Computed values

According to r2SCAN meta-GGA, Cd5Mg2Te7 (cadmium magnesium telluride) [R3m, rhombohedral] (uniaxially strained by -2.4% along [0001]) has a mean ε_trans of 0.691 %.